LaAgSi (space group P63mc) | r2SCAN meta-GGA | electronic DOS at the Fermi energy: 0.15 per eV per atom
CrNi6Ir (space group I4/mmm) | r2SCAN meta-GGA | electronic DOS at the Fermi energy: 1.28 per eV per atom
BaCa2LaPd (space group P4/mmm) | r2SCAN meta-GGA | electronic DOS at the Fermi energy: 0.68 per eV per atom
Co$_{2}$CaSi$_{3}$ (space group Cmcm) | r2SCAN meta-GGA | electronic DOS at the Fermi energy: 0.31 per eV per atom
Bi$_{2}$Pd$_{3}$Sb (space group Cmcm) | r2SCAN meta-GGA | electronic DOS at the Fermi energy: 0.44 per eV per atom
ZnPt$_{3}$Ba$_{3}$ (space group C2/m) | r2SCAN meta-GGA | electronic DOS at the Fermi energy: 0.36 per eV per atom
Mg2HfRh3 (space group P-3m1) | r2SCAN meta-GGA | electronic DOS at the Fermi energy: 0.25 per eV per atom
Zn$_{12}$Au$_{2}$Ag$_{5}$ (space group C2/m) | r2SCAN meta-GGA | electronic DOS at the Fermi energy: 0.23 per eV per atom
Pt$_{2}$Nb$_{3}$Ti$_{3}$ (space group R32) | r2SCAN meta-GGA | electronic DOS at the Fermi energy: 0.53 per eV per atom
Ba4AsP2 (space group I-42d) | r2SCAN+rVV10 | electronic DOS at the Fermi energy: 1.01 per eV per atom
Ba5Rh2Au2 (space group Cmce) | r2SCAN meta-GGA | electronic DOS at the Fermi energy: 0.70 per eV per atom
Rh$_{6}$Fe$_{2}$B (space group Fm$\bar{3}$m) | r2SCAN meta-GGA | electronic DOS at the Fermi energy: 0.61 per eV per atom
GaAgMgCa (space group F$\bar{4}$3m) | r2SCAN meta-GGA | electronic DOS at the Fermi energy: 0.47 per eV per atom
Ga$_{12}$CuY$_{3}$ (space group P4/mmm) | r2SCAN meta-GGA | electronic DOS at the Fermi energy: 0.28 per eV per atom
Al$_{10}$Ni$_{2}$La (space group Cmcm) | r2SCAN meta-GGA | electronic DOS at the Fermi energy: 0.49 per eV per atom
LaNi8P5 (space group Pmmn) | r2SCAN meta-GGA | electronic DOS at the Fermi energy: 0.55 per eV per atom
Nb2RhAu (space group P4/mmm) | r2SCAN meta-GGA | electronic DOS at the Fermi energy: 0.63 per eV per atom
CuScSi$_{2}$ (space group Cmcm) | r2SCAN meta-GGA | electronic DOS at the Fermi energy: 0.18 per eV per atom
Al$_{4}$Au$_{6}$Ba (space group P1) | r2SCAN meta-GGA | electronic DOS at the Fermi energy: 0.26 per eV per atom
LaIr2PdAl4 (space group R-3m) | r2SCAN meta-GGA | electronic DOS at the Fermi energy: 0.38 per eV per atom
ZnNi$_{5}$ (space group C2/m) | r2SCAN meta-GGA | electronic DOS at the Fermi energy: 0.95 per eV per atom
MnCoNiZn (space group F-43m) | r2SCAN meta-GGA | electronic DOS at the Fermi energy: 0.58 per eV per atom
PtNiV (space group Pmmm) | r2SCAN meta-GGA | electronic DOS at the Fermi energy: 0.75 per eV per atom
Y$_{8}$GeP$_{3}$Te$_{4}$ (space group R$\bar{3}$m) | r2SCAN+rVV10 | electronic DOS at the Fermi energy: 0.34 per eV per atom